Calculated properties

mBJ gives LuScCu2O2Se2 (P4mm) (-3% [110] uniaxial strain) an absorption edge at α = 10 μm⁻¹ of 2.478 eV, a R(589 nm) of 25.96 %, a n(589 nm) of 3.078, an absorption index k at 589 nm of 0.004, a n(193 nm) of 2.588 and an absorption index k at 193 nm of 1.820.